DFT results

- sphalerite (ZnS), ε_biax = -0.8% in the (110) plane: r²SCAN lowest optical phonon at the zone centre (negative if imaginary) 276.9 cm⁻¹, mean lattice thermal conductivity at 300 K 39.59 W/(m K), mean lattice thermal conductivity at 300 K with a single isotope of each element 45.26 W/(m K) [lab value: unstrained ZnS (F-43m): thermal conductivity = 27 W/(m K) (m-ZnS grade)]
- Ca2Pd2CoNiP4 (C222): r²SCAN lowest optical phonon at the zone centre (negative if imaginary) 101.0 cm⁻¹
- Ga5NP3As (R3m): r²SCAN lowest optical phonon at the zone centre (negative if imaginary) 53.99 cm⁻¹
- FeAu2Cu (P4/mmm): HSE06 lowest optical phonon at the zone centre (negative if imaginary) 29.90 cm⁻¹
- intermetallic MgCuPd2 (P4/mmm), at the lattice parameters of MgPtPd2: HSE06 lowest optical phonon at the zone centre (negative if imaginary) 110.8 cm⁻¹
- ordered LuIn0.5Ga0.5N2 (Amm2): HSE06 lowest optical phonon at the zone centre (negative if imaginary) 70.68 cm⁻¹
- Na2CdSnO4 (I-4): r²SCAN lowest optical phonon at the zone centre (negative if imaginary) 117.8 cm⁻¹, mean electronic relative permittivity 3.314, long-wavelength refractive index (mean over directions) 1.820, birefringence (extraordinary less ordinary index) 0.067
- Pt2AuIn (P4/mmm): r²SCAN lowest optical phonon at the zone centre (negative if imaginary) 84.73 cm⁻¹
- Tl3TaS4 (I-43m): PET-OMat-S (machine-learned potential) lowest optical phonon at the zone centre (negative if imaginary) 16.91 cm⁻¹
- TaNbMo8 (Cmmm), +2% biaxial strain in the (001) plane: MACE-MPA-0 (machine-learned potential) lowest optical phonon at the zone centre (negative if imaginary) 100.3 cm⁻¹
- HgPb3S2Te2 (P3m1), at the lattice parameters of Cd3HgS2Te2: PET-OMat-S (machine-learned potential) lowest optical phonon at the zone centre (negative if imaginary) -25.67 cm⁻¹
- PbTiO3 (lead titanium oxide) (Pm-3m), at the lattice parameters of PbWO3: vdW-DF3-opt1 lowest optical phonon at the zone centre (negative if imaginary) -209.9 cm⁻¹
- AgYSSe (P2_1): PET-MAD-S 1.6 (machine-learned potential) lowest optical phonon at the zone centre (negative if imaginary) 33.66 cm⁻¹
- antiperovskite ZnNi3C, ε_biax = +0.8% in the (001) plane: PBEsol lowest optical phonon at the zone centre (negative if imaginary) 142.8 cm⁻¹
- Pd2PtAu (P4/mmm): LDA lowest optical phonon at the zone centre (negative if imaginary) 83.52 cm⁻¹
- ordered In0.25Al0.75As (Pmm2): r²SCAN+D3(BJ)-ATM lowest optical phonon at the zone centre (negative if imaginary) 64.16 cm⁻¹, mean electronic relative permittivity 8.914, long-wavelength refractive index (mean over directions) 2.986
- ordered Mg0.25Zn0.75O (P-4m2), ε_biax = +2% in the (001) plane: PBEsol lowest optical phonon at the zone centre (negative if imaginary) 110.1 cm⁻¹, mean lattice thermal conductivity at 300 K 29.34 W/(m K), lattice thermal conductivity across the c axis at 300 K 32.27 W/(m K), lattice thermal conductivity along the c axis at 300 K 23.48 W/(m K), mean lattice thermal conductivity at 300 K with a single isotope of each element 31.52 W/(m K)
- scheelite-type HfGeO4: r²SCAN lowest optical phonon at the zone centre (negative if imaginary) 143.5 cm⁻¹
- intermetallic Ta3W2Ti (Cmm2): MACE-MPA-0 (machine-learned potential) lowest optical phonon at the zone centre (negative if imaginary) 16.83 cm⁻¹
- Zr3Te2 (zirconium telluride) (I4/mmm): r²SCAN+D3(BJ) lowest optical phonon at the zone centre (negative if imaginary) 63.19 cm⁻¹
- LuAgO2 (lutetium silver oxide) (P6_3/mmc): PBEsol lowest optical phonon at the zone centre (negative if imaginary) 22.56 cm⁻¹, mean electronic relative permittivity 5.418, long-wavelength refractive index (mean over directions) 2.328, birefringence (extraordinary less ordinary index) -0.086
- NaCl-type BaTe, (110)-plane biaxial strain: +3%, cell clamped out of plane: rev-vdW-DF2 lowest optical phonon at the zone centre (negative if imaginary) 76.34 cm⁻¹
- intermetallic MoCuPt (I4mm): PET-OMAD-S (machine-learned potential) lowest optical phonon at the zone centre (negative if imaginary) 131.1 cm⁻¹
- W3S8O (Cmmm), at 8 GPa: r²SCAN lowest optical phonon at the zone centre (negative if imaginary) -443.2 cm⁻¹
- Sr2GeO4 (P2_1/m), at 6 GPa: r²SCAN+D3(BJ)-ATM lowest optical phonon at the zone centre (negative if imaginary) 43.01 cm⁻¹, mean electronic relative permittivity 3.213, long-wavelength refractive index (mean over directions) 1.793
- ordered SrCdSi0.5Ge0.5 (P4mm), at the lattice parameters of Sr2Mg2SiGe: MACE-MPA-0 (machine-learned potential) lowest optical phonon at the zone centre (negative if imaginary) 79.74 cm⁻¹
- TaWSi2C4 (P3m1): SevenNet-0 (machine-learned potential) lowest optical phonon at the zone centre (negative if imaginary) 28.25 cm⁻¹
- intermetallic V4CrFe (P4/mmm), ε_biax = +2% in the (001) plane: BEEF-vdW lowest optical phonon at the zone centre (negative if imaginary) 112.5 cm⁻¹
- HfRhNiCu (Pmmm), +0.8% biaxial strain in the (001) plane: HSE06 lowest optical phonon at the zone centre (negative if imaginary) 124.7 cm⁻¹
- PbBrI (R-3m), at 3 GPa: LDA lowest optical phonon at the zone centre (negative if imaginary) 28.63 cm⁻¹
- L12 Rh3V: HSE12 lowest optical phonon at the zone centre (negative if imaginary) 122.7 cm⁻¹
- Li2CS3 (P2_1/m): rVV10 lowest optical phonon at the zone centre (negative if imaginary) 48.75 cm⁻¹